DFT results

According to hybrid DFT (HSE06), BaCu3S3 (Cmcm, No. 63) has a theoretical bandgap energy of 0.00 eV.
At the DFT (r2SCAN) level, BaAu3Ga2 (Pnma, No. 62) shows a theoretical bandgap energy of 0.00 eV.